First-principles data

1. BaPd3F9 [C2221, #20]: DFT-HSE06 calculated E_g (direct) 1.13 eV
2. K3Sc2InO6 [C2/m, #12]: DFT-r2SCAN calculated E_g (direct) 4.33 eV
3. ErMo2SbO9 [C2/c, #15]: DFT-r2SCAN (remark: 4f levels left out) calculated E_g (direct) 3.47 eV, calculated band gap with SOC 3.42 eV, calculated minimum vertical band gap in the presence of SOC 3.47 eV
4. Cs3Au3Bi2 [R-3m, #166]: DFT-HSE06 calculated E_g (direct) 1.76 eV, calculated band gap with SOC 1.31 eV, calculated minimum vertical band gap in the presence of SOC 1.78 eV